Computed values

Within PBEsol on HSE06 geometries, Au(i) in diamond cubic Si in #227 (charge 0, spin 1/2, about Td symmetry, nucleus: Si with 4 Si at 2.36 Å, 4.7 Å from the atom with the most spin, mean of 4 alike) (remark: this charge is never the stable one; probably depends on the cell's size) is found to have a spin-up minus spin-down electron count in the atom's Voronoi cell of 0.004 electrons. N on O's site in α-quartz SiO2 in P3221 (charge 0, spin 1/2, about C1 symmetry, nucleus: Si with 3 O at 1.61 to 1.62 Å and 1 N at 1.70 Å, 1.7 Å from the atom with the most spin, mean of 2 alike) was studied in DD-PBE0 on HSE06 geometries, where its spin-up minus spin-down electron count in the atom's Voronoi cell equals 0.009 electrons. Within PBEsol on HSE06 geometries, the (V(O) + H(i)) complex in N2OSi2 in #36 (charge -2, spin 1/2, about C1 symmetry, nucleus: Si with 1 H at 1.56 Å, 3 N at 1.89 to 2.03 Å and 1 Si at 2.29 Å, with the most spin) is found to have a spin-up minus spin-down electron count in the atom's Voronoi cell of 0.285 electrons. Y(Hf) in m-HfO2 (charge +1, spin 1, about C1 symmetry, nucleus: Hf with 7 O at 2.04 to 2.18 Å, 3.82 Å from the atom with the most spin) was studied in r2SCAN on HSE06 geometries (remark: a lower, rearranged state exists), where its spin-up minus spin-down electron count in the atom's Voronoi cell equals -0.022 electrons. Within PBEsol on HSE06 geometries, P(O) in rocksalt MgO (charge 0, spin 1/2, about D3d symmetry, nucleus: P with 6 Mg at 2.31 Å, part of the defect and with the most spin) is found to have a spin-up minus spin-down electron count in the atom's Voronoi cell of 0.537 electrons. Ti(Hf) in ordered Hf0.5Zr0.5O2 in #7 (polar orthorhombic phase, Hf and Zr in alternate (001) planes, charge -1, spin 1/2, about C1 symmetry, nucleus: Ti with 7 O at 2.03 to 2.42 Å, part of the defect and with the most spin) was studied in PBEsol on HSE06 geometries, where its spin-up minus spin-down electron count in the atom's Voronoi cell equals 0.824 electrons. A vacancy of C next to a vacancy of C in 3C-SiC in F-43m (3C polytype, charge +1, spin 1/2, about Cs symmetry, nucleus: Si with 4 C at 1.88 to 1.90 Å, 3.06 Å from the atom with the most spin, mean of 2 alike) was studied in PBEsol on HSE06 geometries, where its spin-up minus spin-down electron count in the atom's Voronoi cell equals 0.009 electrons. Interstitial Ti in beta-Si3N4 in P63/m (charge +1, spin 3/2, about S6 symmetry, nucleus: Si with 4 N at 1.72 to 1.76 Å, 3.47 Å from the atom with the most spin, mean of 6 alike) was studied in PBEsol on HSE06 geometries, where its spin-up minus spin-down electron count in the atom's Voronoi cell equals 0.011 electrons.